Calculated properties

HSE06 predicts that rhombohedral LaCu2Si (R-3m, No. 166) (on the lattice of LaNi2Si) has a N(E) within ~0.2 eV of E_F of 0.482 states/eV per atom and a mean Fermi speed of 5.595 10⁵ m/s.
PET-OMat-S (machine-learned potential) gives tetragonal TiMo7 (P4/mmm, No. 123) (-3% biaxial strain in the (001) plane, other dimensions held) (remark: without LO-TO splitting) a highest optical phonon frequency at Γ of 317 1/cm.